Computed values

crystal  functional  remark  ETS − EIS, with the adsorbed reactant as initial state [eV]
dissociation of adsorbed BC into adsorbed B and C on the (321) surface of molybdenum  rev-vdW-DF2  this method missed its lab check; only an estimate, as no saddle converged  0.92